When gaseous WF2(OH) (name: difluoro(hydroxo)tungsten) is calculated with binary-encounter-Bethe (BEB) theory on Hartree-Fock orbitals with an ωB97M-V threshold (remark: not checked against measurements; a ground state's spin is unsure), the electron-impact ionization rate coefficient (Maxwellian electrons, kT = 2 eV) is 1.7e-16 m³/s, the electron-impact ionization rate coefficient (Maxwellian electrons, kT = 3 eV) is 1.2e-15 m³/s and the electron-impact ionization rate coefficient (Maxwellian electrons, kT = 5 eV) is 8e-15 m³/s.